{"compound": "F-terminated monoclinic HfO₂(001) (7.6 bridging F/nm²)", "system": "C atom (bonded to 3 F and C; C-F 1.31 to 1.42 Å, C-C 1.55 Å) of intact adsorbed hexafluoroacetylacetone (enol), areal coverage of 0.95 per square nanometer", "method": "r2SCAN on r2SCAN+rVV10 geometries", "remark": "one of several forms of this termination; the surface is metastable, as it has a lower form; at best metastable, as a reacted form is lower", "C Bader charge (ground state) [e]": 1.83, "final-state partial charge on C from Bader analysis, including the charge of the core hole [e]": 0.91, "Bader electrons gained by the adsorbate upon core-hole creation (overestimates the charge transfer)": 0.19}
{"compound": "hexagonal La₂O₃(0001) hydroxylated to 10.0 OH groups/nm²", "system": "C atom (in C6H19N3OTa; bonded to 3 H and N; one of 6 alike) of the adsorbed product of the step O-Ta(NMe2)4* + H2O → O-Ta(NMe2)3(OH)* + HNMe2 (earlier: Ta(NMe2)5 binds at O-H and loses NMe2 as HNMe2), areal coverage of 0.83 per square nanometer", "method": "r2SCAN on r2SCAN+rVV10 geometries", "remark": "one of several forms of this termination; the surface is metastable, as it has a lower form; the product may have lower forms; a little less sure, as it converged slowly", "final-state partial charge on C from Bader analysis, including the charge of the core hole [e]": -0.75, "Bader electrons gained by the adsorbate upon core-hole creation (overestimates the charge transfer)": 0.16}
{"compound": "(0001)-oriented β-Si₃N₄ with surface concentrations of 6.0 × 10¹⁴ NH₂/cm² and 6.0 × 10¹⁴ NH/cm²", "system": "C atom (in C4H10O2Sb; bonded to 3 H and C; one of 2 alike) of the adsorbed product of the step N-H* + Sb(OEt)3 → N-Sb(OEt)2* + EtOH, areal coverage of 0.67 per square nanometer", "method": "r2SCAN on r2SCAN+rVV10 geometries", "remark": "the product may have lower forms; less sure, as electrons probably drifted into a level that the hole pulls down", "final-state partial charge on C from Bader analysis, including the charge of the core hole [e]": -1.11, "Bader electrons gained by the adsorbate upon core-hole creation (overestimates the charge transfer)": 0.08}
{"compound": "a-InGaZnO₄ (6.9 OH/nm²)", "system": "C atom (in C2H6AlO; bonded to 3 H and C) of the adsorbed product of the step O-AlEt2* + H2O → O-AlEt(OH)* + C2H6 (earlier: AlEt3 monomer binds at O-H and loses Et as C2H6), areal coverage of 0.86 per square nanometer", "method": "r2SCAN on r2SCAN+rVV10 geometries", "remark": "one small patch, and a learned potential made the glass; the surface is metastable, as it has a lower form; the product may have lower forms", "C Bader charge (ground state) [e]": 0.03, "final-state partial charge on C from Bader analysis, including the charge of the core hole [e]": -1.06, "Bader electrons gained by the adsorbate upon core-hole creation (overestimates the charge transfer)": 0.07}
{"compound": "(101) surface of α-cristobalite SiO₂ with a single-silanol density of 4.9 nm⁻²", "system": "C atom (in a molecule with no bond to the surface; bonded to H, C and 2 Co) of intact adsorbed dicobalt hexacarbonyl tert-butylacetylene, areal coverage of 0.61 per square nanometer", "method": "r2SCAN on r2SCAN+rVV10 geometries", "C Bader charge (ground state) [e]": -0.24, "final-state partial charge on C from Bader analysis, including the charge of the core hole [e]": -1.24, "Bader electrons gained by the adsorbate upon core-hole creation (overestimates the charge transfer)": 0.04}
{"compound": "pristine Cu₂O(111)", "system": "C atom (bonded to H, O and 2 C) of intact adsorbed iPrOH, areal coverage of 0.81 per square nanometer", "method": "r2SCAN on r2SCAN+rVV10 geometries", "remark": "another termination may be more stable; the surface is metastable, as it has a lower form; includes a rearrangement of the slab", "C Bader charge (ground state) [e]": 0.43}
{"compound": "one carbon atom introduced into the amorphous TiSi structure", "system": "one supercell, lowest-energy site, neighbors Ti 2.06, Ti 2.10, Ti 2.13, Ti 2.19, Ti 2.19, Ti 2.21 Å", "method": "r²SCAN", "remark": "a most stable site has a host atom moved to another place, and a lower one may have been missed; a learned potential made the glass", "atoms-in-molecules (AIM) net charge on the C atom [e]": -1.93, "est. partial vol. of C [Å^3]": 5.8, "displacement of the most displaced host atom (Si) [angstrom]": 3.35}
{"compound": "hydroxylated alpha-phase Al₂O₃ (0001) with 15.3 × 10¹⁴ bridging OH groups per cm²", "system": "C atom (in a molecule with no bond to the surface; bonded to H, 2 C and Pt; one of 4 alike) of intact adsorbed Pt(MeCp)Me3, areal coverage of 0.73 per square nanometer", "method": "r2SCAN on r2SCAN+rVV10 geometries", "C Bader charge (ground state) [e]": -0.09, "final-state partial charge on C from Bader analysis, including the charge of the core hole [e]": -1.21, "Bader electrons gained by the adsorbate upon core-hole creation (overestimates the charge transfer)": 0.05, "max–min spread in initial-state C 1s chemical shifts among like atoms [eV]": 0.49}
{"compound": "4H-SiC", "system": "silicon-site aluminum adjacent to a carbon antisite on the silicon site, 4H polytype, -1 charge state, Si site with 4 C neighbors at 1.88–1.89 Å", "method": "r²SCAN", "QTAIM charge of a single C atom 1.0 Å away from the defect centre [e]": -2.02, "QTAIM charge of a single C atom 1.5 Å away from the defect centre [e]": 0.09, "avg. Bader charge (2 C sites, 2.3 Å from defect center) [e]": -2.02, "avg. Bader charge (2 C sites, 2.5 Å from defect center) [e]": -2.79, "avg. Bader charge (4 Si sites, 2.6 Å from defect center) [e]": 2.71, "QTAIM charge of a single C atom 3.1 Å away from the defect centre [e]": -2.02}
{"compound": "bare rutile SnO2(110)", "system": "C atom (in C3H9Si; bonded to 3 H and Si; C-Si 1.88 Å) of reacted SiMe3Cl (split into C3H9Si (on O) and Cl (on Sn)), coverage 0.78 per nm²", "method": "r2SCAN on r2SCAN+rVV10 geometries", "remark": "other products may be lower", "C Bader charge (ground state) [e]": -0.76, "final-state partial charge on C from Bader analysis, including the charge of the core hole [e]": -1.38, "Bader electrons gained by the adsorbate upon core-hole creation (overestimates the charge transfer)": 0.11}
{"compound": "ZrO₂(1̄11) (monoclinic, hydroxylated, bridging OH at 4.5 nm⁻²)", "system": "C atom (bonded to 2 H and 2 C) of intact adsorbed Si(nPr)(OMe)3, areal coverage of 0.75 per square nanometer", "method": "r2SCAN on r2SCAN+rVV10 geometries", "remark": "a bond of the surface opens", "C Bader charge (ground state) [e]": 0.07, "final-state partial charge on C from Bader analysis, including the charge of the core hole [e]": -1.06, "Bader electrons gained by the adsorbate upon core-hole creation (overestimates the charge transfer)": 0.11}
{"compound": "(2×2)-O_hcp/Ru(0001) at θ_O = 0.25", "system": "C atom (bonded to 3 H and N; C-N 1.46 Å) of intact adsorbed Hf(NEtMe)4, areal coverage of 0.57 per square nanometer", "method": "r2SCAN on r2SCAN+rVV10 geometries", "remark": "the hole is probably overscreened in this small cell; a charge-transfer final state, so the main line may lie higher", "final-state partial charge on C from Bader analysis, including the charge of the core hole [e]": -0.77, "Bader electrons gained by the adsorbate upon core-hole creation (overestimates the charge transfer)": 0.52}
{"compound": "pristine RuAl(110)", "system": "C atom (bonded to H, 2 C and Co; one of 4 alike) of intact adsorbed CoCp2, areal coverage of 1.00 per square nanometer", "method": "r2SCAN on r2SCAN+rVV10 geometries", "remark": "partly dissociated, with a bond stretched by over 18%; may be in another magnetic state; at best metastable, as a reacted form is lower", "C Bader charge (ground state) [e]": -0.17, "final-state partial charge on C from Bader analysis, including the charge of the core hole [e]": -1.22, "Bader electrons gained by the adsorbate upon core-hole creation (overestimates the charge transfer)": 0.90, "max–min spread in initial-state C 1s chemical shifts among like atoms [eV]": 0.36}
{"compound": "OH/H-terminated Ge(100)-(2×1) (one of each per dimer, all OH on the same side of the dimer row)", "system": "C atom (in C5H2F6O2; bonded to H and 2 C) of reacted hexafluoroacetylacetone (enol) (turned into C5H3F6O3 (with OH from the slab, on Ge)), areal coverage of 0.78 per square nanometer", "method": "r2SCAN on r2SCAN+rVV10 geometries", "remark": "other products may be lower", "C Bader charge (ground state) [e]": -0.04, "final-state partial charge on C from Bader analysis, including the charge of the core hole [e]": -1.19, "Bader electrons gained by the adsorbate upon core-hole creation (overestimates the charge transfer)": 0.18}
{"compound": "adsorbate-free Co(0001)", "system": "C atom (bonded to H and 2 C, and to 2 Co of the surface; one of 2 alike) of intact adsorbed RuCp2, areal coverage of 1.19 per square nanometer", "method": "r2SCAN on r2SCAN+rVV10 geometries", "remark": "partly dissociated, with a bond stretched by over 18%; at best metastable, as a reacted form is lower", "C Bader charge (ground state) [e]": -0.24, "final-state partial charge on C from Bader analysis, including the charge of the core hole [e]": -1.12, "Bader electrons gained by the adsorbate upon core-hole creation (overestimates the charge transfer)": 0.88}
{"compound": "wurtzite ZnO(101̄0) hydroxylated to 3.0 terminal and 3.0 bridging OH plus 3.0 adsorbed H₂O per nm²", "system": "C atom (in C2H3O2; bonded to 3 H and C) of reacted acetic acid (split into C2H3O2 (on Zn) and H (on O)), areal coverage of 0.75 per square nanometer", "method": "r2SCAN on r2SCAN+rVV10 geometries", "remark": "other products may be lower", "C Bader charge (ground state) [e]": 0.00, "final-state partial charge on C from Bader analysis, including the charge of the core hole [e]": -1.10, "Bader electrons gained by the adsorbate upon core-hole creation (overestimates the charge transfer)": 0.13}
{"compound": "adsorbate-free Mo(110)", "system": "C atom (bonded to 2 H, C and Si) of intact adsorbed (3-aminopropyl)triethoxysilane, areal coverage of 0.65 per square nanometer", "method": "r2SCAN on r2SCAN+rVV10 geometries", "C Bader charge (ground state) [e]": -0.78, "final-state partial charge on C from Bader analysis, including the charge of the core hole [e]": -1.38, "Bader electrons gained by the adsorbate upon core-hole creation (overestimates the charge transfer)": 0.62}
{"compound": "bare NiSi (010) substrate (Pnma axes, b < a, c)", "system": "C atom (bonded to H, 2 C and Co, and to Si of the surface) of intact adsorbed CoCp(CO)2, areal coverage of 0.89 per square nanometer", "method": "r2SCAN on r2SCAN+rVV10 geometries", "remark": "the thin slab distorts; the surface is metastable, as it has a lower form; partly dissociated, with a bond stretched by over 18%", "C Bader charge (ground state) [e]": -0.34, "final-state partial charge on C from Bader analysis, including the charge of the core hole [e]": -1.14, "Bader electrons gained by the adsorbate upon core-hole creation (overestimates the charge transfer)": 0.86}